| formula | case | method | remark | result |
|---|---|---|---|---|
| isolated slab with 5 metal-atom layers built from bulk ferroelectric Pca21 ZrO2 in the (111) orientation | biaxially strained by -1.5%, bare surfaces, polar axis [001] | r2SCAN+rVV10 | not checked against measurements; the k-mesh can miss a band edge | electron affinity (from the bulk band edge, polarization's positive face) 1.92 eV; electron affinity (from the bulk band edge, polarization's negative face) 3.89 eV |
| isolated slab with 8 metal-atom layers built from bulk ferroelectric Pca21 Hf0.5Zr0.5O2 in the (010) orientation | spontaneous polarization along c, Hf/Zr/Hf/Zr plane sequence, top and bottom surfaces each with 2 H2O added per 27 Å² | r2SCAN+rVV10 | not checked against measurements; sensitive to the arrangement of H; the k-mesh can miss a band edge | electron affinity (from the bulk band edge, mean of both faces) 2.41 eV |
| m-HfO2 (100) slab in vacuum (P21/c, 6 cation layers) | substitutional NH on O sites, 1 per side per 27 Å² cell | r2SCAN+rVV10 | not checked against measurements; sensitive to the arrangement of H; the k-mesh can miss a band edge | electron affinity (from the bulk band edge, mean of both faces) 1.80 eV |